{"compound": "gaseous Fe(PF3)3", "system": "name: tris(trifluorophosphine)iron", "method": "ωB97M-V//ωB97X-D3(BJ)", "remark": "a ground state's spin is unsure", "root-mean-square radius of the extra electron's orbital in the relaxed anion [Å]": 2.1}
{"compound": "fluorinated β-Ga2O3(010), with 11.6 F per nm²", "system": "ligand transfer F* + HCl → Cl* + HF, which hands Cl to a top Ga atom (originally bonded to 3 F and 2 O), 1.37 nm² cell", "method": "r2SCAN+rVV10", "remark": "the saddle covers only a later part of the step; the saddle may be that of another motion; the surface is metastable, as it has a lower form", "Cl-Ga distance at the transition state (a bond that the reaction forms) [Å]": 2.21, "H-F distance at the transition state (a bond that the reaction forms) [Å]": 0.94, "H-Cl distance at the transition state (a bond that the reaction breaks) [Å]": 2.18, "F-Ga distance at the transition state (a bond that the reaction breaks, shorter of two) [Å]": 2.07, "F-Ga distance at the transition state (a bond that the reaction breaks, longer of two) [Å]": 4.59, "lower bound on the transition state's imaginary frequency [cm-1]": 49}